Calculated properties

compound  space group  system  functional  average Li–Se bond length (4 bonds of the defect Li, 64-site supercell, single k-point) [Å]
zinc-blende ZnSe  F-43m, No. 216  Li at the Zn position (LiZn), charge -1, Td symmetry  HSE06 at r2SCAN's lattice  2.455